DFT results

DFT (r2SCAN) gives WIr2Pt4 in C2/m an iridium electric field gradient (Vzz) of -7.97 ×10²¹ V/m², an asymmetry parameter η of the Ir EFG tensor of 0.15, an abs(CQ) for Ir of 157 MHz and a highest nuclear quadrupole resonance frequency of iridium of 79.0 MHz.